{"formula": "TaTiSi4", "sg": "F222", "case": "neutral Ti on the Ta site (Ti_Ta), pure-element reservoirs, 36-atom supercell", "xc": "DFT-PBE", "remark": "doubtful: it includes the strain energy of another functional's geometry", "defect formation energy [eV]": -0.35}
{"formula": "InAs", "sg": "Imm2", "case": "neutral Cu interstitial (Cu_i), biaxially strained by +2.25% in the (110) plane, cell of 32 atoms", "xc": "DFT-r2SCAN", "calculated electronic gap between occupied and empty levels [eV]": 0.000}
{"formula": "AlYO3", "sg": "R-3c", "case": "(11-20) surface, film 10.5 angstroms in thickness", "xc": "HSE06@PBE", "calculated bandgap energy [eV]": 5.79}
{"formula": "CoAg2Cu", "sg": "P4mm", "xc": "MACE-MPA-0 (machine-learned potential)", "formation energy from the elements [eV/atom]": 0.23}